DFT results

r2SCAN meta-GGA predicts that Pt2FeAl (space group Pmmn) has a reflectance at 450 nm of 52 %, a reflectance at 550 nm of 56 %, a reflectance at 633 nm of 58 % and a reflectance at 650 nm of 58 %.